DFT results

The P–vacancy complex (P_Ge–V_Si) in zinc-blende Si₀.₅Ge₀.₅ (an ordered alloy, charge +1, atom: P with 3 Si at 2.29 to 2.31 Å, part of the defect) was studied in PBEsol ΔSCF on r²SCAN geometries (remark: such values missed their lab check, which had only other elements; one k-point can split like atoms by about 0.3 eV; less sure, as charge may have moved towards the hole), where its P 2p binding energy minus that of phosphorus substituting for germanium in charge state +1 equals -1.10 eV.

The P–H complex (P_Ge–Hᵢ) in α-germanium (at the measured lattice, charge 0, atom: P with 3 Ge at 2.38 Å, part of the defect) was studied in r²SCAN ΔSCF (remark: such values missed their lab check, which had only other elements; one k-point can split like atoms by about 0.3 eV), where its P 2p binding energy minus that of phosphorus substituting for germanium in charge state +1 equals -1.03 eV, its initial-state P 2p binding-energy shift with respect to the P_Ge defect with charge +1 equals -1.10 eV and its P 2p XPS shift due to final-state effects (referenced to phosphorus substituting for germanium in the +1 charge state) equals 0.07 eV.

Within PBEsol ΔSCF on r²SCAN geometries, the P–O complex (P_Si–Oᵢ) in α-quartz silicon dioxide [P3₂21, trigonal] (charge -1, atom: P with 5 O at 1.58 to 1.69 Å and 1 Si at 2.61 Å, part of the defect) (remark: such values missed their lab check, which had only other elements) is found to have a P 2p binding energy minus that of phosphorus substituting for silicon in charge state +1 of -3.30 eV.

A native P interstitial in cubic indium(III) phosphide [F4̄3m, cubic] (charge +1, atom: P with 2 P at 2.22 Å and 1 In at 2.46 Å, part of the defect) was studied in r²SCAN ΔSCF (remark: such values missed their lab check, which had only other elements; one k-point can split like atoms by about 0.3 eV), where its ΔBE(P 2p) vs. defect-free bulk equals 0.91 eV, its P 2p BE shift due to initial-state effects, relative to the perfect lattice equals 0.72 eV and its ΔEB(P 2p) due to final-state effects (vs. the pristine host) equals 0.19 eV.

P on N's site next to interstitial H in wurtzite GaN [P63mc] (charge -1, atom: P with 4 Ga at 2.20 to 2.25 Å, part of the defect) was studied in PBEsol ΔSCF on r²SCAN geometries (remark: such values missed their lab check, which had only other elements), where its P 2p binding energy minus that of phosphorus substituting for gallium in charge state +2 equals -6.15 eV.